h-BN (P63/mmc), Mg on B's site next to N on B's site, at the measured lattice, charge +2, spin 1/2, about C1 symmetry by r2SCAN on HSE06 geometries → net spin on all the B atoms 0.01 electrons, net spin on all the Mg atoms 0.00 electrons, net spin on all the N atoms 0.99 electrons
α-quartz SiO₂, zirconium–boron defect pair (Zr_Si–B_Si), 0 charge state, S = 1/2, symmetry close to C1 by HSE06 → net spin on all the B atoms -0.01 electrons, net spin on all the O atoms 1.01 electrons, net spin on all the Si atoms 0.00 electrons, net spin on all the Zr atoms 0.00 electrons
4H-SiC, chlorine–boron defect pair (Cl_C–B_C), 4H host, one h and one k site of the C sublattice, +1 charge state, spin-1/2, near-Cs symmetry by HSE06 → net spin on all the B atoms 0.00 electrons, net spin on all the C atoms 0.29 electrons, net spin on all the Cl atoms 0.02 electrons, net spin on all the Si atoms 0.69 electrons